Computed values

According to PET-OMAD-S (machine-learned potential), NiSe (space group Fm-3m) (+1.5% biaxial strain in the (001) plane) has a strain energy of 5.764 meV atom⁻¹ and an average in-plane normal stress (+ tensile, − compressive) of 4.049 GPa.

According to PBEsol, AlInGa₂Zn₂O₈ (space group Pm) (-1.5% uniaxial strain parallel to [100]) has a strain energy of 1.408 meV atom⁻¹ and a σ (uniaxial, tension positive) of -2.584 GPa.

At the r²SCAN level, iron arsenide sulfide (space group P2₁/c) (-2.25% biaxial strain in (001), no Poisson relaxation) shows a strain energy of 20.02 meV atom⁻¹ and an average in-plane normal stress (+ tensile, − compressive) of -10.57 GPa.

At the PET-OMat-S (machine-learned potential) level, hafnium zirconate (space group Cmmm) (-1.6% uniaxial strain parallel to [001]) shows a strain energy of 3.681 meV atom⁻¹ and a σ (uniaxial, tension positive) of -5.809 GPa.

At the PET-OMat-S (machine-learned potential) level, AlVC₂ (space group P3m1) (+1% uniaxial strain parallel to [0001]) shows a strain energy of 0.687 meV atom⁻¹ and a σ (uniaxial, tension positive) of 2.107 GPa.

At the Stillinger-Weber (force field) level, zincblende cadmium monosulfide (+1% uniaxial strain parallel to [001]) shows a strain energy of 0.684 meV atom⁻¹ and a σ (uniaxial, tension positive) of 0.884 GPa.

At the PET-OMat-S (machine-learned potential) level, MgCd₅S₆ (space group P31m) (+3% [0001] uniaxial strain, lateral dimensions fixed) shows a strain energy of 5.968 meV atom⁻¹ and a σ (uniaxial, tension positive) of 2.485 GPa.

According to LDA, antifluorite diberyllium carbide (+1.6% equibiaxial strain in (110)) has a strain energy of 4.994 meV atom⁻¹ and an average in-plane normal stress (+ tensile, − compressive) of 8.717 GPa.

At the LDA level, ZrSn₃Se₈ (space group P3̄m1) (+1.5% equibiaxial strain in (0001)) shows a strain energy of 4.213 meV atom⁻¹ and an average in-plane normal stress (+ tensile, − compressive) of 1.798 GPa.

According to PET-OMAD-S (machine-learned potential), CdHgSeTe (space group R3m) (-0.5% uniaxial strain parallel to [0001]) has a strain energy of 0.123 meV atom⁻¹ and a σ (uniaxial, tension positive) of -0.260 GPa.

According to GFN1-xTB (tight binding), SnSi₂Ge₃ (space group P3m1) (-1% uniaxial strain parallel to [11̄00]) has a strain energy of 0.641 meV atom⁻¹ and a σ (uniaxial, tension positive) of -0.721 GPa.

At the CHGNet 0.3.0+D3(BJ) (machine-learned potential) level, WMoS₂Se₂ (space group P3m1) (+3% equibiaxial strain in (0001)) shows a strain energy of 20.63 meV atom⁻¹ and an average in-plane normal stress (+ tensile, − compressive) of 5.675 GPa.

According to SevenNet-l3i5 (machine-learned potential), GeSi₄ (space group C2/m) (+2% uniaxial strain parallel to [010]) has a strain energy of 3.099 meV atom⁻¹ and a σ (uniaxial, tension positive) of 2.357 GPa.

According to MACE-MPA-0 (machine-learned potential), Fe3Ni2 (space group Fmmm) (+1% biaxial strain in the (001) plane, other dimensions held) has a strain energy of 2.937 meV atom⁻¹ and an average in-plane normal stress (+ tensile, − compressive) of 3.948 GPa.

According to LDA, SnSi₃Ge₄ (space group Cm) (+0.8% equibiaxial strain in (001)) has a strain energy of 1.582 meV atom⁻¹ and an average in-plane normal stress (+ tensile, − compressive) of 1.413 GPa.

According to PET-OMAD-S (machine-learned potential), hcp elemental cadmium (space group P6₃/mmc) (-4.5% equibiaxial strain in (0001)) has a strain energy of 36.44 meV atom⁻¹ and an average in-plane normal stress (+ tensile, − compressive) of -7.468 GPa.

According to MACE-MPA-0 (machine-learned potential), Ba₂TiTaO₆ (space group P4/mmm) (+1% equibiaxial strain in (001)) has a strain energy of 2.619 meV atom⁻¹ and an average in-plane normal stress (+ tensile, − compressive) of 2.990 GPa.

At the LDA level, SnSi₂CGe₂ (space group P3m1) (-1% equibiaxial strain in (0001)) shows a strain energy of 2.762 meV atom⁻¹ and an average in-plane normal stress (+ tensile, − compressive) of -2.417 GPa.

According to GFN1-xTB (tight binding), Sn5Ge (space group Cm) (+1.2% biaxial strain in the (010) plane) has a strain energy of 2.007 meV atom⁻¹ and an average in-plane normal stress (+ tensile, − compressive) of 0.757 GPa.

According to PET-OMat-S (machine-learned potential), Hf₅Co₄Ni (space group P4/mmm) (+1% equibiaxial strain in (001)) has a strain energy of 2.058 meV atom⁻¹ and an average in-plane normal stress (+ tensile, − compressive) of 2.090 GPa.

According to r²SCAN, a sheet of Pb2SSe (+2% uniaxial strain in its plane, at right angles to a shortest lattice vector, other dimensions held) has a strain energy of 1.691 meV atom⁻¹ and a uniaxial stress (tension positive) of 0.553 N/m.

At the r²SCAN+rVV10 level, Mg3GaAlO6 (space group R3m) (+0.5% uniaxial strain along [0001]) shows a strain energy of 0.201 meV atom⁻¹ and a σ (uniaxial, tension positive) of 1.117 GPa.

At the vdW-DF-cx level, Al₂NP (space group R3m) (+1.2% equibiaxial strain in (0001)) shows a strain energy of 2.872 meV atom⁻¹ and an average in-plane normal stress (+ tensile, − compressive) of 2.546 GPa.

At the EAM (force field) level, D022 TiAl3 (space group I4/mmm) (-1.5% biaxial strain in the (001) plane) (remark: doubtful: it relaxed to a cell whose proportions differ from the given one's by over 8%) shows a strain energy of 3.948 meV atom⁻¹ and an average in-plane normal stress (+ tensile, − compressive) of -2.617 GPa.